Simulation summary

According to ωB97M-V//ωB97X-D3(BJ), the gas-phase dissociative electron attachment e⁻ + AlMe2(NH2) → AlMe2 + NH2⁻ (remark: not checked against measurements) has a thermochemical threshold energy at 0 K of 4.10 eV.
According to B2GP-PLYP-D3(BJ)//ωB97X-D3(BJ), the gas-phase ion-pair formation e⁻ + GeMe3(OtBu) → GeMe3⁺ + OtBu⁻ + e⁻ (remark: not checked against measurements) has a thermochemical threshold energy at 0 K of 8.54 eV.
At the ωB97M-V//ωB97X-D3(BJ) level, the gas-phase ion-pair formation e⁻ + BCl2(acac) → BCl(acac)⁺ + Cl⁻ + e⁻ (acac: acetylacetonato) (remark: not checked against measurements) shows a thermochemical threshold energy at 0 K of 5.90 eV.
According to PBE0-D3(BJ)//ωB97X-D3(BJ), the loss of I⁻ from CCl2I2 on gas-phase electron attachment to leave neutral CCl2I (remark: not checked against measurements) has a thermochemical threshold energy at 0 K of -1.46 eV.
According to PBE0-D3(BJ)//ωB97X-D3(BJ), the gas-phase dissociative electron attachment e⁻ + MoCp(CO)2 → Mo(CO)2⁻ + Cp (remark: not checked against measurements) has a thermochemical threshold energy at 0 K of 3.04 eV.
At the CCSD(T)//ωB97X-D3(BJ) level, the gas-phase ion-pair formation e⁻ + GeMeF2 → GeMeF⁺ + F⁻ + e⁻ (remark: not checked against measurements) shows a thermochemical threshold energy at 0 K of 9.63 eV.
At the r2SCAN-D4//ωB97X-D3(BJ) level, the gas-phase dissociative electron attachment e⁻ + Zr(tBu)Cl3 → ZrCl3 + tBu⁻ (remark: not checked against measurements) shows a thermochemical threshold energy at 0 K of 2.66 eV.
According to r2SCAN-D4//ωB97X-D3(BJ), dissociative ionization of gaseous CF3CH=CHF to CF3CHCH⁺ + F + 2e⁻ by electron impact (parent molecule: (E)-1,3,3,3-tetrafluoropropene) has a thermochemical threshold energy at 0 K of 14.51 eV.
At the ωB97M-V//ωB97X-D3(BJ) level, the gas-phase dissociative ionization e⁻ + Hf(NMe2)3(NEtMe) → Hf(NMe2)3 + NEtMe⁺ (rearranged) + 2 e⁻ (remark: not checked against measurements) shows a thermochemical threshold energy at 0 K of 9.36 eV.
According to r2SCAN-D4//ωB97X-D3(BJ), the loss of O⁻ from MnOBr2 on gas-phase electron attachment to leave neutral MnBr2 (remark: not checked against measurements) has a thermochemical threshold energy at 0 K of 1.82 eV.
At the PBE0-D3(BJ)//ωB97X-D3(BJ) level, the gas-phase electron-impact dissociative ionization Sb(CF3)3 + e⁻ → CF3⁺ + Sb(CF3)2 + 2e⁻ (remark: not checked against measurements) shows a thermochemical threshold energy at 0 K of 11.28 eV.
At the r2SCAN-D4//ωB97X-D3(BJ) level, electron-impact ion-pair formation from gas-phase In(NH2)2 yielding In(NH2)⁺ and NH2⁻ (remark: not checked against measurements) shows a thermochemical threshold energy at 0 K of 8.57 eV.
According to PBE0-D3(BJ)//ωB97X-D3(BJ), the reaction BH(OH2)(g) + e⁻ → B(OH2)⁺(g) + H(g) + 2e⁻ (remark: not checked against measurements; a structure keeps a stray imaginary mode; the neutral has a lower form) has a thermochemical threshold energy at 0 K of 9.88 eV.
According to PBE0-D3(BJ)//ωB97X-D3(BJ), the gas-phase dissociative electron attachment e⁻ + GeCl4(NHMe2) → GeCl3(NHMe2) + Cl⁻ (remark: not checked against measurements) has a thermochemical threshold energy at 0 K of -0.32 eV.
According to ωB97M-V//ωB97X-D3(BJ), the gas-phase DEA reaction CF3I + e⁻ → CF2I⁻ + F (remark: not checked against measurements) has a thermochemical threshold energy at 0 K of 2.62 eV.
According to r2SCAN-D4//ωB97X-D3(BJ), the gas-phase dissociative electron attachment e⁻ + InMeCl → InMe⁻ + Cl (remark: not checked against measurements) has a thermochemical threshold energy at 0 K of 2.69 eV.